Simulation summary

crystal, space group, case, expt., theory, remark, result
trigonal Cd3Mg3S2Se4, P3m1, -, -, r²SCAN, -, reciprocal of the direction-averaged inverse hole effective mass 0.522 m₀
C4Br2F6Te, C2/c, -, -, r²SCAN+D3(BJ), doubtful, reciprocal of the direction-averaged inverse hole effective mass 2.365 m₀
orthorhombic SnGe3Se3Te, Amm2, -, -, r²SCAN, doubtful, reciprocal of the direction-averaged inverse hole effective mass 0.110 m₀
rhombohedral Ag3GeF7, R3m, -, -, TASK, doubtful, reciprocal of the direction-averaged inverse hole effective mass 4.166 m₀
monoclinic Ba2SnTe3, C2/c, -1.5% isotropic strain within the (001) plane, -, PBEsol, doubtful: two programs disagree under PBEsol, reciprocal of the direction-averaged inverse hole effective mass 0.810 m₀
C18H15NO2, P21, -, -, r²SCAN+D4, doubtful: the cell isn't fully relaxed, reciprocal of the direction-averaged inverse hole effective mass 4.769 m₀
trigonal LiPbCoH6, P3m1, -, -, PBEsol, doubtful, reciprocal of the direction-averaged inverse hole effective mass 2.055 m₀
triclinic Sc2Si4O11, P-1, P = 6 GPa, -, LDA, doubtful: it relaxed to a cell whose proportions differ from the given one's by over 8%, reciprocal of the direction-averaged inverse hole effective mass 2.463 m₀
rhombohedral Ge2S3H2, R-3, -, -, rev-vdW-DF2, doubtful: two programs disagree under rev-vdW-DF2, reciprocal of the direction-averaged inverse hole effective mass 6.848 m₀
wolframite-type GaTaO4, P2/c, +2% isotropic strain within the (001) plane, -, SG4, doubtful, reciprocal of the direction-averaged inverse hole effective mass 1.599 m₀
orthorhombic NaLi2Ba3SbBi2, Ima2, -, -, r²SCAN, -, reciprocal of the direction-averaged inverse hole effective mass 0.221 m₀
Cs2KBiBr6, Fm-3m, -, -, HSE06, doubtful, reciprocal of the direction-averaged inverse hole effective mass 1.998 m₀
BaScAuTe3, Cmcm, -, -, r²SCAN, -, reciprocal of the direction-averaged inverse hole effective mass 0.298 m₀
cubic NaAg3HfTe4, P-43m, -, -, AK13, -, reciprocal of the direction-averaged inverse hole effective mass 0.744 m₀
rhombohedral Sc2In2GaN5, R3m, P = 5 GPa, -, PBEsol, doubtful, reciprocal of the direction-averaged inverse hole effective mass 0.442 m₀
tetragonal MgZn4STe4, I-4m2, -, -, PBEsol, -, reciprocal of the direction-averaged inverse hole effective mass 0.243 m₀
monoclinic C7H4Cl2O, P21, "+3% biaxial strain in (001), no Poisson relaxation", -, HSE06+D3, doubtful, reciprocal of the direction-averaged inverse hole effective mass 3.417 m₀
Hf2SnSiO8, Imm2, -, -, PBEsol, -, reciprocal of the direction-averaged inverse hole effective mass 1.701 m₀
monoclinic Y2ScBiS6, C2/m, in the unit cell of Y2LuScS6, -, PBEsol, doubtful: the gap is so narrow that the bands may be inverted, reciprocal of the direction-averaged inverse hole effective mass 0.891 m₀
monoclinic Sc6SiC2I6, C2/m, -, -, r²SCAN+D3(BJ), -, reciprocal of the direction-averaged inverse hole effective mass 0.425 m₀
monoclinic C4H10Cl2N10Zn, C2/c, P = 12 GPa, -, r²SCAN+rVV10, doubtful, reciprocal of the direction-averaged inverse hole effective mass 3.001 m₀
hexagonal ZrS2, P63mc, -0.5% isotropic strain within the (0001) plane, -, SCAN+rVV10, -, "reciprocal of the direction-averaged inverse hole effective mass 0.826 m₀; strain energy 0.659 meV/atom; average in-plane normal stress (+ tensile, − compressive) -0.836 GPa"
tetragonal Cs3TaSe4, I-42m, -, -, MS-PBEl, -, reciprocal of the direction-averaged inverse hole effective mass 2.917 m₀
InGa3AlSb5, Cm, -, -, r²SCAN, doubtful: the gap is so narrow that the bands may be inverted, reciprocal of the direction-averaged inverse hole effective mass 0.066 m₀
orthorhombic Pb3O4, Pbam, uniaxial strain ε = +0.5% along [100], -, r²SCAN, -, reciprocal of the direction-averaged inverse hole effective mass 0.562 m₀; strain energy 0.067 meV/atom; uniaxial tensile stress (negative in compression) 0.247 GPa
monoclinic TlAlPAs, Cm, -, -, PBEsol, doubtful: the gap is so narrow that the bands may be inverted, reciprocal of the direction-averaged inverse hole effective mass 0.070 m₀
SiC, P3m1, -, "SiC (alpha, wurtzite, P63mc): hole mass 1 m_e (300 K)", M11-L, -, reciprocal of the direction-averaged inverse hole effective mass 0.600 m₀
Mo3S4Se2, Cm, -, -, r²SCAN+rVV10, -, reciprocal of the direction-averaged inverse hole effective mass 0.832 m₀
cubic Cs3PoF, Pm-3m, -, -, r²SCAN, -, reciprocal of the direction-averaged inverse hole effective mass 0.573 m₀; Hill-averaged shear modulus GH 10.04 GPa; E_Hill 25.18 GPa; elastic constant C11 33.02 GPa; elastic constant C12 9.04 GPa
Ge2H12B2N2, P21/c, -, -, HISS, doubtful, reciprocal of the direction-averaged inverse hole effective mass 2.439 m₀
trigonal ordered Sn0.5Si0.5O2, P312, -, -, r²SCAN, -, reciprocal of the direction-averaged inverse hole effective mass 1.580 m₀
triclinic CsSiS3, P-1, -, -, SCAN+rVV10, doubtful, reciprocal of the direction-averaged inverse hole effective mass 1.517 m₀